First-principles data

[PBEsol+D3(BJ)] GaB5N3P3 in No. 38 (remark: doubtful: it includes the strain energy of another functional's geometry): enthalpy of formation = 0.0 eV per atom